First-principles data

HSE06 predicts that the Y_Sn defect in rutile stannic oxide (charge 0, spin 1/2, about Cs symmetry, nucleus: Sn with 6 O at 1.99 to 2.15 Å, 2.15 Å from the atom with the most spin) (remark: the isotropic part lacks core polarization) has a smallest-magnitude principal value of the ¹¹⁹Sn hyperfine tensor of 96.3 MHz, a ¹¹⁹Sn hyperfine A-tensor eigenvalue with the second-largest absolute value of 104 MHz and an A(¹¹⁹Sn) principal value (largest in magnitude) of 116 MHz.
HSE06 predicts that Ca_Ga-Sn_Ga in wurtzite gallium(III) nitride (space group #186) (charge +1, spin 1/2, about C1 symmetry, nucleus: Sn with 4 N at 2.00 to 2.05 Å, part of the defect, 4.9 Å from the atom with the most spin) (remark: rough, as it's sensitive to the k-mesh; the isotropic part lacks core polarization) has a smallest-magnitude principal value of the ¹¹⁹Sn hyperfine tensor of 0.52 MHz, a ¹¹⁹Sn hyperfine A-tensor eigenvalue with the second-largest absolute value of 1.15 MHz and an A(¹¹⁹Sn) principal value (largest in magnitude) of 1.18 MHz.